Calculated properties

Calculations on Al4InP3Sb2 [R3m] with SCAN0 yield a calculated band gap of 2.0 eV.

Calculations on Ni2Y2Te [P-6m2] (+1% biaxial strain in the (0001) plane) with HSEsol+SOC yield a calculated band gap of 0.0 eV.

With DD-r2SCANH, we obtain for RbTl2InBr4 [P2/m] a calculated band gap of 3.5 eV.

Calculations on HfSnSi2O8 [P2/m] with DFT-HSE06 yield a calculated band gap of 3.8 eV.

Calculations on SnCaBaSb2 [Cmc2_1] (on the lattice of BaCaZnSb2) with DFT-HSE06 yield a calculated band gap of 0.0 eV.

Calculations on GaAl6As5Bi2 [R3m] with PBE0+SOC (remark: doubtful: the k-points may have missed a band edge, or a crossing of bands) yield a calculated band gap of 0.4 eV.

Calculations on PbIn2Br6 [R3] with HSE06+D3 yield a calculated band gap of 2.9 eV.

Calculations on Ga4AgCuAs2S4 [C222] with DFT-HSE06 yield a calculated band gap of 1.1 eV.

With GW (G0W0 from r2SCAN), we obtain for CuScOS [R-3m] a calculated band gap of 2.4 eV.

In experiments on MgSiO3 (enstatite, Pbca), the band gap is 8.8 eV (300 K, normal-incidence specular reflectance). With rev-vdW-DF2, we obtain for MgSiO3 [Pmma] a calculated band gap of 3.8 eV.

In experiments on InS (Pnnm), the band gap is 1.9 eV (orthorhombic). Calculations on InS [Pnnm] with DFT-HSE06 yield a calculated band gap of 2.2 eV.

With DSH, we obtain for InAgSeTe [Cc] a calculated band gap of 1.2 eV.